Relaxed structures from a DFT study of an adlayer of atomic F on Ir(100)

They can include metastable forms and reference structures, such as a clean host or a free molecule. Learned potentials proposed many of the starting structures, and made any amorphous part.

A slab (F25Ir80), relaxed in rev-vdW-DF2 with the first 48 atoms held:
105
Lattice="10.9144 0 0 0 10.9144 0 0 0 22.5" pbc="T T F"
Ir 0 0 6
Ir 2.729 0 6
Ir 5.457 0 6
Ir 8.186 0 6
Ir 0 2.729 6
Ir 2.729 2.729 6
Ir 5.457 2.729 6
Ir 8.186 2.729 6
Ir 0 5.457 6
Ir 2.729 5.457 6
Ir 5.457 5.457 6
Ir 8.186 5.457 6
Ir 0 8.186 6
Ir 2.729 8.186 6
Ir 5.457 8.186 6
Ir 8.186 8.186 6
Ir 1.364 1.364 7.929
Ir 4.093 1.364 7.929
Ir 6.822 1.364 7.929
Ir 9.55 1.364 7.929
Ir 1.364 4.093 7.929
Ir 4.093 4.093 7.929
Ir 6.822 4.093 7.929
Ir 9.55 4.093 7.929
Ir 1.364 6.822 7.929
Ir 4.093 6.822 7.929
Ir 6.822 6.822 7.929
Ir 9.55 6.822 7.929
Ir 1.364 9.55 7.929
Ir 4.093 9.55 7.929
Ir 6.822 9.55 7.929
Ir 9.55 9.55 7.929
Ir 0 0 9.859
Ir 2.729 0 9.859
Ir 5.457 0 9.859
Ir 8.186 0 9.859
Ir 0 2.729 9.859
Ir 2.729 2.729 9.859
Ir 5.457 2.729 9.859
Ir 8.186 2.729 9.859
Ir 0 5.457 9.859
Ir 2.729 5.457 9.859
Ir 5.457 5.457 9.859
Ir 8.186 5.457 9.859
Ir 0 8.186 9.859
Ir 2.729 8.186 9.859
Ir 5.457 8.186 9.859
Ir 8.186 8.186 9.859
Ir 4.065 6.83 11.748
Ir 6.848 6.802 11.737
Ir 1.358 1.375 11.829
Ir 9.572 1.385 11.811
Ir 6.793 4.036 11.777
Ir 4.087 4.092 11.826
Ir 9.567 4.086 11.789
Ir 9.52 6.815 11.843
Ir 9.571 9.519 11.801
Ir 6.833 9.579 11.804
Ir 4.091 1.329 11.866
Ir 6.838 1.359 11.86
Ir 1.362 4.157 11.865
Ir 1.347 6.844 11.89
Ir 1.372 9.527 11.858
Ir 4.115 9.585 11.86
Ir 5.476 5.516 13.547
Ir 5.472 8.072 13.544
Ir 0.002 0.015 13.572
Ir 2.705 2.726 13.579
Ir 8.201 2.789 13.629
Ir 8.091 5.262 13.654
Ir 10.791 5.477 13.713
Ir 2.865 8.208 13.685
Ir 8.111 8.273 13.707
Ir 8.291 10.761 13.725
Ir 2.925 5.607 13.847
Ir 5.63 0.124 13.864
Ir 5.27 2.632 13.919
Ir 0.125 2.897 13.897
Ir 10.707 8.071 13.912
Ir 2.562 10.793 13.888
F 8.557 1.369 14.946
F 8.344 6.715 14.895
F 5.655 9.347 15.006
F 2.951 3.938 15.133
F 5.258 4.385 15.134
F 1.335 5.669 15.082
F 1.448 7.952 15.08
F 10.822 9.758 15.147
F 4.118 0.036 15.171
F 10.884 1.206 15.184
F 2.362 1.573 15.169
F 6.863 2.742 15.156
F 9.446 3.299 15.174
F 5.829 6.818 15.16
F 7.63 4.799 15.479
F 10.119 5.403 15.516
F 3.63 8.397 15.452
F 6.391 0.484 15.608
F 0.77 3.376 15.629
F 3.544 6.107 15.591
F 7.592 8.528 15.551
F 2.03 10.247 15.641
F 8.703 10.312 15.552
F 4.638 2.244 15.679
F 10.175 7.691 15.713

A slab (F25Ir80), relaxed in rev-vdW-DF2 with the first 48 atoms held:
105
Lattice="10.9144 0 0 0 10.9144 0 0 0 22.5" pbc="T T F"
Ir 0 0 6
Ir 2.729 0 6
Ir 5.457 0 6
Ir 8.186 0 6
Ir 0 2.729 6
Ir 2.729 2.729 6
Ir 5.457 2.729 6
Ir 8.186 2.729 6
Ir 0 5.457 6
Ir 2.729 5.457 6
Ir 5.457 5.457 6
Ir 8.186 5.457 6
Ir 0 8.186 6
Ir 2.729 8.186 6
Ir 5.457 8.186 6
Ir 8.186 8.186 6
Ir 1.364 1.364 7.929
Ir 4.093 1.364 7.929
Ir 6.822 1.364 7.929
Ir 9.55 1.364 7.929
Ir 1.364 4.093 7.929
Ir 4.093 4.093 7.929
Ir 6.822 4.093 7.929
Ir 9.55 4.093 7.929
Ir 1.364 6.822 7.929
Ir 4.093 6.822 7.929
Ir 6.822 6.822 7.929
Ir 9.55 6.822 7.929
Ir 1.364 9.55 7.929
Ir 4.093 9.55 7.929
Ir 6.822 9.55 7.929
Ir 9.55 9.55 7.929
Ir 0 0 9.859
Ir 2.729 0 9.859
Ir 5.457 0 9.859
Ir 8.186 0 9.859
Ir 0 2.729 9.859
Ir 2.729 2.729 9.859
Ir 5.457 2.729 9.859
Ir 8.186 2.729 9.859
Ir 0 5.457 9.859
Ir 2.729 5.457 9.859
Ir 5.457 5.457 9.859
Ir 8.186 5.457 9.859
Ir 0 8.186 9.859
Ir 2.729 8.186 9.859
Ir 5.457 8.186 9.859
Ir 8.186 8.186 9.859
Ir 1.353 1.321 11.825
Ir 4.097 1.317 11.834
Ir 6.796 1.375 11.831
Ir 9.561 1.376 11.793
Ir 1.369 4.127 11.82
Ir 4.088 4.123 11.808
Ir 6.787 4.099 11.843
Ir 9.624 4.101 11.835
Ir 4.109 6.823 11.802
Ir 6.823 6.754 11.845
Ir 9.53 6.802 11.799
Ir 1.387 6.868 11.791
Ir 4.106 9.587 11.817
Ir 9.507 9.565 11.838
Ir 1.333 9.553 11.852
Ir 6.847 9.56 11.869
Ir 2.738 2.723 13.525
Ir 8.226 2.754 13.558
Ir 10.84 8.138 13.616
Ir 5.463 8.181 13.569
Ir 8.179 0.144 13.689
Ir 5.34 2.7 13.707
Ir 8.312 5.37 13.676
Ir 2.727 5.611 13.734
Ir 0.103 5.658 13.718
Ir 2.861 8.24 13.676
Ir 10.797 0.123 13.778
Ir 2.606 10.835 13.78
Ir 5.589 0.109 13.901
Ir 0.193 2.599 13.879
Ir 5.266 5.287 13.892
Ir 8.02 7.952 13.861
F 0.302 4.215 15
F 1.365 8.111 15.014
F 10.497 9.484 15.015
F 2.798 1.536 15.101
F 9.411 2.782 15.147
F 6.958 2.886 15.086
F 2.628 3.968 15.067
F 6.895 5.204 15.079
F 5.183 6.944 15.107
F 9.537 7.534 15.141
F 8.175 9.567 15.059
F 5.848 9.296 15.174
F 4.025 10.623 15.16
F 8.203 0.822 15.48
F 4.734 2.591 15.508
F 9.056 5.16 15.452
F 3.505 8.424 15.481
F 1.744 10.398 15.474
F 10.422 0.591 15.594
F 0.335 6.234 15.559
F 2.716 6.172 15.552
F 7.362 7.452 15.601
F 6.008 0.662 15.67
F 0.826 2.282 15.67
F 4.747 4.812 15.671

A slab (F25Ir80), relaxed in rev-vdW-DF2 with the first 48 atoms held:
105
Lattice="10.9144 0 0 0 10.9144 0 0 0 22.5" pbc="T T F"
Ir 0 0 6
Ir 2.729 0 6
Ir 5.457 0 6
Ir 8.186 0 6
Ir 0 2.729 6
Ir 2.729 2.729 6
Ir 5.457 2.729 6
Ir 8.186 2.729 6
Ir 0 5.457 6
Ir 2.729 5.457 6
Ir 5.457 5.457 6
Ir 8.186 5.457 6
Ir 0 8.186 6
Ir 2.729 8.186 6
Ir 5.457 8.186 6
Ir 8.186 8.186 6
Ir 1.364 1.364 7.929
Ir 4.093 1.364 7.929
Ir 6.822 1.364 7.929
Ir 9.55 1.364 7.929
Ir 1.364 4.093 7.929
Ir 4.093 4.093 7.929
Ir 6.822 4.093 7.929
Ir 9.55 4.093 7.929
Ir 1.364 6.822 7.929
Ir 4.093 6.822 7.929
Ir 6.822 6.822 7.929
Ir 9.55 6.822 7.929
Ir 1.364 9.55 7.929
Ir 4.093 9.55 7.929
Ir 6.822 9.55 7.929
Ir 9.55 9.55 7.929
Ir 0 0 9.859
Ir 2.729 0 9.859
Ir 5.457 0 9.859
Ir 8.186 0 9.859
Ir 0 2.729 9.859
Ir 2.729 2.729 9.859
Ir 5.457 2.729 9.859
Ir 8.186 2.729 9.859
Ir 0 5.457 9.859
Ir 2.729 5.457 9.859
Ir 5.457 5.457 9.859
Ir 8.186 5.457 9.859
Ir 0 8.186 9.859
Ir 2.729 8.186 9.859
Ir 5.457 8.186 9.859
Ir 8.186 8.186 9.859
Ir 1.336 1.318 11.808
Ir 9.545 1.353 11.835
Ir 1.35 4.127 11.777
Ir 4.089 4.094 11.828
Ir 9.535 4.101 11.789
Ir 1.393 6.798 11.809
Ir 4.085 6.832 11.838
Ir 6.784 6.773 11.761
Ir 9.593 6.799 11.831
Ir 9.571 9.493 11.837
Ir 1.365 9.561 11.783
Ir 4.083 9.626 11.823
Ir 6.84 9.593 11.778
Ir 4.082 1.34 11.866
Ir 6.858 1.393 11.929
Ir 6.771 4.066 11.907
Ir 0.014 2.78 13.537
Ir 5.523 8.191 13.544
Ir 2.642 2.736 13.56
Ir 8.182 5.461 13.569
Ir 8.035 8.072 13.65
Ir 2.702 8.264 13.615
Ir 2.718 5.374 13.74
Ir 0.158 8.137 13.714
Ir 8.283 10.759 13.692
Ir 10.9 10.803 13.734
Ir 8.348 2.904 13.825
Ir 5.383 5.692 13.84
Ir 5.705 0.078 13.913
Ir 2.588 0.174 13.895
Ir 5.241 2.583 13.851
Ir 0.183 5.569 14.019
F 9.5 8.095 14.945
F 8.588 1.287 15.041
F 4.913 4.18 15.028
F 4.188 8.42 14.996
F 10.89 1.537 15.074
F 6.786 2.842 15.108
F 2.553 6.949 15.079
F 6.138 9.384 15.077
F 2.235 9.484 15.148
F 0.263 3.843 15.195
F 7.019 5.242 15.18
F 9.351 5.758 15.156
F 4.168 10.792 15.17
F 2.371 2.797 15.409
F 7.377 7.557 15.413
F 8.358 10.021 15.475
F 6.372 0.611 15.637
F 4.571 2.095 15.591
F 8.915 3.487 15.572
F 2.804 4.872 15.579
F 4.986 6.372 15.603
F 0.623 8.133 15.568
F 10.731 10.269 15.55
F 2.063 0.693 15.661
F 0.614 5.954 15.823

A slab (F25Ir80), relaxed in rev-vdW-DF2 with the first 48 atoms held:
105
Lattice="10.9144 0 0 0 10.9144 0 0 0 22.5" pbc="T T F"
Ir 0 0 6
Ir 2.729 0 6
Ir 5.457 0 6
Ir 8.186 0 6
Ir 0 2.729 6
Ir 2.729 2.729 6
Ir 5.457 2.729 6
Ir 8.186 2.729 6
Ir 0 5.457 6
Ir 2.729 5.457 6
Ir 5.457 5.457 6
Ir 8.186 5.457 6
Ir 0 8.186 6
Ir 2.729 8.186 6
Ir 5.457 8.186 6
Ir 8.186 8.186 6
Ir 1.364 1.364 7.929
Ir 4.093 1.364 7.929
Ir 6.822 1.364 7.929
Ir 9.55 1.364 7.929
Ir 1.364 4.093 7.929
Ir 4.093 4.093 7.929
Ir 6.822 4.093 7.929
Ir 9.55 4.093 7.929
Ir 1.364 6.822 7.929
Ir 4.093 6.822 7.929
Ir 6.822 6.822 7.929
Ir 9.55 6.822 7.929
Ir 1.364 9.55 7.929
Ir 4.093 9.55 7.929
Ir 6.822 9.55 7.929
Ir 9.55 9.55 7.929
Ir 0 0 9.859
Ir 2.729 0 9.859
Ir 5.457 0 9.859
Ir 8.186 0 9.859
Ir 0 2.729 9.859
Ir 2.729 2.729 9.859
Ir 5.457 2.729 9.859
Ir 8.186 2.729 9.859
Ir 0 5.457 9.859
Ir 2.729 5.457 9.859
Ir 5.457 5.457 9.859
Ir 8.186 5.457 9.859
Ir 0 8.186 9.859
Ir 2.729 8.186 9.859
Ir 5.457 8.186 9.859
Ir 8.186 8.186 9.859
Ir 1.343 1.356 11.769
Ir 4.125 1.417 11.759
Ir 1.32 4.094 11.751
Ir 4.041 4.101 11.797
Ir 9.53 4.065 11.819
Ir 1.371 6.84 11.833
Ir 4.075 6.82 11.759
Ir 6.832 6.811 11.824
Ir 9.578 6.859 11.842
Ir 4.098 9.529 11.806
Ir 6.826 9.518 11.823
Ir 9.515 1.333 11.935
Ir 6.845 1.417 11.887
Ir 6.831 4.101 11.852
Ir 1.425 9.545 11.853
Ir 9.549 9.534 11.882
Ir 5.447 0.016 13.544
Ir 2.692 2.721 13.544
Ir 0.006 5.39 13.556
Ir 5.354 5.462 13.571
Ir 2.837 0.214 13.657
Ir 8.319 5.541 13.712
Ir 2.812 8.021 13.73
Ir 5.425 8.084 13.686
Ir 8.058 8.13 13.746
Ir 0.133 10.873 13.672
Ir 8 10.779 13.819
Ir 5.186 2.866 13.852
Ir 8.309 2.937 13.858
Ir 0.222 8.287 13.853
Ir 10.795 2.514 13.977
Ir 2.549 5.53 13.993
F 2.84 9.654 14.908
F 6.7 3.279 15.028
F 6.698 5.531 15.035
F 8.005 1.398 15.124
F 1.498 2.107 15.087
F 2.607 3.907 15.146
F 10.873 6.638 15.071
F 9.548 8.47 15.061
F 5.153 9.689 15.074
F 9.624 10.685 15.052
F 5.643 1.131 15.154
F 0.1 4.202 15.19
F 4.274 5.521 15.235
F 3.336 0.861 15.422
F 0.903 10.882 15.446
F 8.88 5.795 15.519
F 5.398 7.507 15.497
F 8.761 3.544 15.635
F 3.144 7.662 15.578
F 7.553 7.801 15.556
F 0.848 8.637 15.636
F 7.409 10.164 15.554
F 10.312 1.908 15.719
F 4.601 3.14 15.664
F 1.898 5.862 15.758

A slab (F28Ir80), relaxed in rev-vdW-DF2 with the first 48 atoms held:
108
Lattice="10.9144 0 0 0 10.9144 0 0 0 22.5" pbc="T T F"
Ir 0 0 6
Ir 2.729 0 6
Ir 5.457 0 6
Ir 8.186 0 6
Ir 0 2.729 6
Ir 2.729 2.729 6
Ir 5.457 2.729 6
Ir 8.186 2.729 6
Ir 0 5.457 6
Ir 2.729 5.457 6
Ir 5.457 5.457 6
Ir 8.186 5.457 6
Ir 0 8.186 6
Ir 2.729 8.186 6
Ir 5.457 8.186 6
Ir 8.186 8.186 6
Ir 1.364 1.364 7.929
Ir 4.093 1.364 7.929
Ir 6.822 1.364 7.929
Ir 9.55 1.364 7.929
Ir 1.364 4.093 7.929
Ir 4.093 4.093 7.929
Ir 6.822 4.093 7.929
Ir 9.55 4.093 7.929
Ir 1.364 6.822 7.929
Ir 4.093 6.822 7.929
Ir 6.822 6.822 7.929
Ir 9.55 6.822 7.929
Ir 1.364 9.55 7.929
Ir 4.093 9.55 7.929
Ir 6.822 9.55 7.929
Ir 9.55 9.55 7.929
Ir 0 0 9.859
Ir 2.729 0 9.859
Ir 5.457 0 9.859
Ir 8.186 0 9.859
Ir 0 2.729 9.859
Ir 2.729 2.729 9.859
Ir 5.457 2.729 9.859
Ir 8.186 2.729 9.859
Ir 0 5.457 9.859
Ir 2.729 5.457 9.859
Ir 5.457 5.457 9.859
Ir 8.186 5.457 9.859
Ir 0 8.186 9.859
Ir 2.729 8.186 9.859
Ir 5.457 8.186 9.859
Ir 8.186 8.186 9.859
Ir 1.35 1.349 11.835
Ir 9.609 1.348 11.827
Ir 4.083 1.362 11.813
Ir 6.789 1.363 11.789
Ir 1.332 4.091 11.789
Ir 4.152 4.077 11.827
Ir 6.807 4.078 11.835
Ir 9.541 4.091 11.813
Ir 1.35 6.806 11.835
Ir 4.083 6.819 11.813
Ir 6.789 6.82 11.789
Ir 9.609 6.805 11.827
Ir 1.332 9.549 11.789
Ir 4.151 9.534 11.827
Ir 6.807 9.535 11.835
Ir 9.54 9.548 11.813
Ir 8.161 0.041 13.593
Ir 2.704 2.769 13.593
Ir 8.161 5.498 13.593
Ir 2.704 8.226 13.593
Ir 8.236 2.557 13.662
Ir 2.779 5.286 13.662
Ir 8.237 8.015 13.662
Ir 2.779 10.743 13.662
Ir 5.355 0.235 13.805
Ir 10.812 2.963 13.805
Ir 5.355 5.692 13.805
Ir 10.812 8.421 13.804
Ir 5.651 2.695 13.919
Ir 0.194 5.423 13.918
Ir 5.652 8.152 13.919
Ir 0.195 10.881 13.919
F 2.389 1.287 14.916
F 7.846 4.016 14.916
F 2.389 6.744 14.916
F 7.846 9.473 14.916
F 9.429 0.074 15.104
F 6.98 0.503 15.143
F 0.075 1.562 15.129
F 3.972 2.802 15.104
F 1.523 3.232 15.143
F 5.532 4.291 15.127
F 9.429 5.531 15.104
F 6.98 5.961 15.143
F 0.075 7.02 15.126
F 3.972 8.259 15.104
F 1.523 8.689 15.143
F 5.532 9.748 15.127
F 4.693 0.753 15.544
F 8.494 2.039 15.491
F 10.15 3.482 15.545
F 3.037 4.767 15.491
F 4.693 6.21 15.545
F 8.494 7.496 15.491
F 10.151 8.939 15.544
F 3.037 10.224 15.491
F 6.205 2.43 15.759
F 0.748 5.159 15.759
F 6.205 7.887 15.759
F 0.748 10.615 15.759

A slab (F28Ir80), relaxed in rev-vdW-DF2 with the first 48 atoms held:
108
Lattice="10.9144 0 0 0 10.9144 0 0 0 22.5" pbc="T T F"
Ir 0 0 6
Ir 2.729 0 6
Ir 5.457 0 6
Ir 8.186 0 6
Ir 0 2.729 6
Ir 2.729 2.729 6
Ir 5.457 2.729 6
Ir 8.186 2.729 6
Ir 0 5.457 6
Ir 2.729 5.457 6
Ir 5.457 5.457 6
Ir 8.186 5.457 6
Ir 0 8.186 6
Ir 2.729 8.186 6
Ir 5.457 8.186 6
Ir 8.186 8.186 6
Ir 1.364 1.364 7.929
Ir 4.093 1.364 7.929
Ir 6.822 1.364 7.929
Ir 9.55 1.364 7.929
Ir 1.364 4.093 7.929
Ir 4.093 4.093 7.929
Ir 6.822 4.093 7.929
Ir 9.55 4.093 7.929
Ir 1.364 6.822 7.929
Ir 4.093 6.822 7.929
Ir 6.822 6.822 7.929
Ir 9.55 6.822 7.929
Ir 1.364 9.55 7.929
Ir 4.093 9.55 7.929
Ir 6.822 9.55 7.929
Ir 9.55 9.55 7.929
Ir 0 0 9.859
Ir 2.729 0 9.859
Ir 5.457 0 9.859
Ir 8.186 0 9.859
Ir 0 2.729 9.859
Ir 2.729 2.729 9.859
Ir 5.457 2.729 9.859
Ir 8.186 2.729 9.859
Ir 0 5.457 9.859
Ir 2.729 5.457 9.859
Ir 5.457 5.457 9.859
Ir 8.186 5.457 9.859
Ir 0 8.186 9.859
Ir 2.729 8.186 9.859
Ir 5.457 8.186 9.859
Ir 8.186 8.186 9.859
Ir 1.342 1.35 11.832
Ir 4.076 1.354 11.803
Ir 6.789 1.366 11.797
Ir 9.605 1.352 11.819
Ir 1.351 4.083 11.783
Ir 4.167 4.064 11.835
Ir 6.825 4.082 11.838
Ir 9.561 4.098 11.818
Ir 1.349 6.812 11.85
Ir 6.783 6.817 11.793
Ir 9.584 6.806 11.792
Ir 6.807 9.535 11.835
Ir 1.344 9.556 11.777
Ir 9.526 9.558 11.788
Ir 4.067 6.83 11.851
Ir 4.14 9.524 11.861
Ir 8.185 0.041 13.596
Ir 2.707 2.745 13.592
Ir 8.185 5.5 13.598
Ir 8.251 2.559 13.666
Ir 2.795 5.248 13.66
Ir 8.244 8.006 13.66
Ir 2.544 8.281 13.743
Ir 10.832 8.385 13.663
Ir 2.78 10.774 13.659
Ir 5.351 0.281 13.813
Ir 10.832 2.918 13.781
Ir 5.356 5.685 13.837
Ir 5.685 2.734 13.921
Ir 0.204 5.374 13.915
Ir 5.645 8.15 13.871
Ir 0.194 10.839 13.92
F 7.889 4.026 14.93
F 2.442 6.683 14.916
F 7.851 9.47 14.903
F 2.392 1.291 14.957
F 0.2 7.032 15.015
F 4.01 8.234 15.048
F 9.439 0.046 15.131
F 6.99 0.502 15.128
F 0.087 1.528 15.126
F 4.001 2.787 15.079
F 1.517 3.226 15.138
F 9.465 5.575 15.111
F 7.002 5.974 15.139
F 5.537 9.749 15.071
F 5.555 4.299 15.179
F 10.241 8.911 15.428
F 8.511 2.027 15.489
F 10.161 3.475 15.509
F 3.054 4.729 15.495
F 8.533 7.519 15.495
F 1.77 8.582 15.519
F 3.13 10.26 15.467
F 4.747 0.762 15.582
F 4.705 6.208 15.576
F 6.212 7.899 15.721
F 0.808 10.561 15.722
F 6.238 2.433 15.759
F 0.75 5.161 15.764
